Calculations on a cubic ScSb(100) contact on orthorhombic ZnAs(001) with r2SCAN+rVV10 with HSE06 band edges (remark: this method failed a lab check: a barrier's change between two metals on one substrate) yield a ΦBn of 0.51 eV and a ΦBp of 0.40 eV.

With r2SCAN+rVV10 with HSE06 band edges, we obtain for a cubic Mo3Ga(100) contact on monoclinic Bi2Se3O10(100) (remark: this method failed a lab check: a barrier's change between two metals on one substrate) a ΦBn of 1.37 eV.

Calculations on Sn(100) on a LaInO3(010) (orthorhombic perovskite structure) substrate with r2SCAN+rVV10 with HSE06 band edges yield a ΦBn of 1.65 eV.

Calculations on a film of a-Nb0.7Mg0.3O2.05 on 1L MoS2 with r2SCAN with hybrid band edges (remark: a learned potential made the glass; this method failed its lab check) yield a conduction band offset (insulator relative to the semiconductor) of 0.916 eV and a valence band offset (semiconductor relative to the insulator) of 2.039 eV.

With r2SCAN+rVV10 with HSE06 band edges, we obtain for monolayer BiOCl on Zn(0001) (remark: this method failed a lab check: a barrier's change between two contacts, against spectra) a ΦBn of -0.344 eV.

Calculations on a film of a-Al0.9Si0.1O1.55 on 1L MoS2 with r2SCAN with hybrid band edges (remark: a learned potential made the glass; this method failed its lab check) yield a conduction band offset (insulator relative to the semiconductor) of 2.023 eV.

Calculations on a cubic HfW2(110) contact on cubic Bi4Si3O12(110) with r2SCAN+rVV10 with HSE06 band edges (remark: this method failed a lab check: a barrier's change between two metals on one substrate) yield a ΦBn of 1.76 eV.

Calculations on AgMg(110) on a LiAlO2(100) (γ-LiAlO2 structure) substrate with r2SCAN+rVV10 with HSE06 band edges yield a ΦBn of 2.20 eV.

Calculations on the Al(110)–1L Bi2Se3 interface with r2SCAN+rVV10 with HSE06 band edges (remark: the sheet didn't stay whole; this method failed a lab check: a barrier's change between two contacts, against spectra) yield a ΦBn of -0.832 eV.

With r2SCAN+rVV10 with HSE06 band edges, we obtain for a body-centered cubic Nb(110) contact on orthorhombic CsPbBr3(010) (remark: this method failed a lab check: a barrier's change between two metals on one substrate) a ΦBn of 0.65 eV.

With r2SCAN+rVV10 with HSE06 band edges, we obtain for a hcp Er(10-11) contact on cubic KHgF3(110) (remark: this method failed a lab check: a barrier's change between two metals on one substrate; 4f levels left out) a ΦBn of 0.27 eV.

With r2SCAN with HSE06 band edges, we obtain for VNi3 in contact with α-Ga2O3(0001) (remark: this method failed its lab check) a ΦBn of 0.81 eV.

Calculations on Ta in contact with InGaAs2(110) with r2SCAN with HSE06 band edges (remark: this method failed a lab check: a barrier's change between two contacts on one III–V crystal; this method failed a lab check: a barrier's change between two nitrides or other such compounds on Si or Ge) yield a ΦBn of 0.10 eV and a ΦBp of 0.42 eV.

With r2SCAN+rVV10 with HSE06 band edges, we obtain for a B2 PrCd(100) contact on hexagonal PbI2(0001) [4H polytype] (remark: this method failed a lab check: a barrier's change between two metals on one substrate; 4f levels left out) a ΦBn of -0.04 eV.

With r2SCAN+rVV10 with HSE06 band edges, we obtain for a face-centered cubic Pt(111) contact on rhombohedral Sb2TeSe2(0001) (remark: this method failed a lab check: a barrier's change between two metals on one substrate) a ΦBn of -0.03 eV and a ΦBp of 0.36 eV.

With r2SCAN with HSE06 band edges, we obtain for CuTe in contact with GaN(0001) (remark: this method failed its lab check) a ΦBn of 0.47 eV and a ΦBp of 2.68 eV.